Simulation summary

## RhSbS₄ (space group C2/m), temp. 600 K
r²SCAN+rVV10 results
median free path (heat carriers): 49 nm
median speed (heat carriers): 3.5 km/s
median lifetime (heat carriers): 12 ps

## AuAl5Te8 (space group P-42m), at 300 K
r²SCAN+rVV10 results
median free path (heat carriers): 9.2 nm
median speed (heat carriers): 1.3 km/s
median lifetime (heat carriers): 7.8 ps

## dimagnesium silicate (Mg₂SiO₄) (space group Cmc2₁), temp. 300 K
r2SCAN results
median free path (heat carriers): 19 nm
median speed (heat carriers): 5.4 km/s
median lifetime (heat carriers): 3.2 ps

## ZnGa₄As₄S (space group R3m), temp. 600 K
r2SCAN results
median free path (heat carriers): 85 nm
median speed (heat carriers): 2.6 km/s
median lifetime (heat carriers): 32 ps

## IrO₂F (space group Cc), temp. 300 K
r2SCAN results
median free path (heat carriers): 61 nm
median speed (heat carriers): 3.3 km/s
median lifetime (heat carriers): 17 ps

## barium erbium selenide BaEr₂Se₄ (space group Pnma), temp. 600 K
r²SCAN+rVV10 results
median free path (heat carriers): 15 nm
median speed (heat carriers): 1.9 km/s
median lifetime (heat carriers): 6.9 ps

## Ni2FeRhO6 (space group R3), at 300 K
r²SCAN+U results
median free path (heat carriers): 54 nm
median speed (heat carriers): 3.6 km/s
median lifetime (heat carriers): 12 ps

## PSe (space group C2/m), temp. 600 K
r²SCAN+rVV10 results
median free path (heat carriers): 9.0 nm
median speed (heat carriers): 2.3 km/s
median lifetime (heat carriers): 3.3 ps